Task: estimate the r2SCAN+rVV10 result for rhombohedral Ca3NOPm3Tl2 (space group #160).
Answer: density 7.02 g/cm³, energy above competing phases 28 meV/atom and states at Fermi level 0.13 per eV per atom

Q: What does r²SCAN give for tetragonal Cu2Mn4NNi2 (space group #139)?
A: The energy of formation is -0.20 eV per atom.

Q: What does HSE give for triclinic La4LiMoO12Re2 (space group #2)?
A: The theoretical band gap is 2.18 eV.

Q: What does r2SCAN+U give for cubic Cu6HfO8 (space group #225)?
A: The density is 5.90 g/cm³ and the energy above competing phases is 65 meV/atom.

Q: What does r2SCAN+U give for orthorhombic CoIr2NiO6 (space group #31)?
A: The density is 9.74 g/cm³, the energy above competing phases is 54 meV/atom and the states at Fermi level is 0.30 per eV per atom.

Q: What does HSE give for orthorhombic GeNaS4Sc (space group #62)?
A: The theoretical least direct gap is 2.60 eV.

Q: What does B3LYP give for monoclinic AlCa3O12Ti3Y (space group #7)?
A: The theoretical band gap is 4.69 eV.

Task: estimate the r²SCAN result for the (20-21) surface of Co3Si (space group P63/mmc).
Answer: work function 4.58 eV

Task: estimate the r²SCAN result for a monoclinic Ag6Cu2F32K5Tb(101) slab (space group #5) (remark: may be polar).
Answer: surface energy 0.29 J/m²

Q: What does r²SCAN give for tetragonal AlFe16Si11Ti4 (space group #139)?
A: The volume is 10.8 Å³ per atom.

Q: What does GGA-PBEsol give for trigonal Co8MgRu3 (space group #164)?
A: The energy of formation is 0.21 eV per atom.

Q: What does r²SCAN give for triclinic RuSi3W2 (space group #1)?
A: The theoretical band gap is 0.00 eV.

Q: What does r²SCAN give for orthorhombic BIr2Sc2 (space group #62)?
A: The density is 10.76 g/cm³, the energy above competing phases is 186 meV/atom, the cohesive energy is 6.54 eV/atom and the states at Fermi level is 0.14 per eV per atom.

Q: What does r2SCAN+rVV10 give for 1T-iridium ditelluride (treated as non-magnetic)?
A: The energy of formation is -0.30 eV per atom.

Q: What does r²SCAN give for orthorhombic Ga2Ge3RuTi3 (space group #38)?
A: The density is 7.04 g/cm³, the energy above competing phases is 202 meV/atom, the cohesive energy is 4.57 eV/atom and the states at Fermi level is 0.56 per eV per atom.

Q: What does r²SCAN give for a rhombohedral CoO3Rh(11-20) slab (space group #161) (treated as non-magnetic)?
A: The work function is 5.64 eV.